With SevenNet-0 (machine-learned potential), we obtain for Be4FeRu3Si4 (Imm2) a formation enthalpy of -0.49 eV atom⁻¹. With HSE06, we obtain for the (110) surface of Cs2RbGaF6 (Fm-3m) (9.7 Å film) an average nearest-neighbor distance ⟨d_NN⟩ of 2.207 angstrom, a height difference between the highest and lowest nuclei in the film of 8.875 angstrom and a closest atom–atom distance of 1.862 angstrom. Calculations on Nb_Zr in ZrTaO4 (P-1) (1-in-6 replacement) with r2SCAN yield a lattice parameter a of 4.845 angstrom, a lattice parameter b of 5.778 angstrom, a c-axis length of 5.762 angstrom, a ⟨d_NN⟩ (dopant site, 6-fold coordination) of 2.136 angstrom and an atomic volume change ΔΩ/Ω_0 of -1.025 %. With SevenNet-l3i5 (machine-learned potential), we obtain for InAl2As2Sb(100) (I-4m2) (film 10.6 angstroms in thickness) a γ_surf of 0.51 J m⁻². With mBEEF, we obtain for AgAl3(110) (P4/nmm) (film 4.1 angstroms in thickness) (remark: doubtful: it includes the strain energy of another functional's geometry) a γ_surf of 1.06 J m⁻². With r2SCAN, we obtain for MgZrNi2 (P4/mmm) a density of states N(E) averaged over approximately E_F ± 0.4 eV of 0.723 states/eV per atom. Calculations on W2GeSi3(010) (Immm) (film 7.9 angstroms in thickness) with LDA yield a density of states N(E) averaged over approximately E_F ± 0.2 eV of 0.555 states/eV per atom. With r2SCAN, we obtain for a (110)-oriented film of SrCaMgP2 (thickness: approx. 8 Å, indexing: ordered cell, substitution: Hg for outermost Ca) a theoretical band gap E_g of 1.06 eV. Calculations on a (10-10) film of Pt (about 10 Å thick, with Ag for the outermost Pt) with r2SCAN yield a density of states N(E) averaged over approximately E_F ± 0.2 eV of 0.649 states/eV per atom. Calculations on a neutral Ga vacancy in La3In3Ga (P-1) (28-atom cell, from the pure elements) with PBEsol yield an E_form of 2.00 eV. With LDA, we obtain for Cu6Zn(10-11) (R-3) (film 12.7 angstroms in thickness) a WF of 4.71 eV. Calculations on Y substituting for Nb in 2H-NbS2 (P63/mmc) (1 in 8) with HISS (remark: doubtful: the cells may differ in a second way, such as a distortion that only some of them made, so their differences needn't come from the stated change) yield a density of states N(E) averaged over approximately E_F ± 0.4 eV of 0.261 states/eV per atom.